First-principles data

Ba₂SrCaAg in P4/mmm | r²SCAN+SOC | formation energy per atom -0.07 eV atom⁻¹
Zr6PtZn in Pm-3 | DFT-PBEsol (remark: doubtful) | electron-phonon mass enhancement parameter λ 1.087 | electronic mean free path at T = 300 K 1.473 nm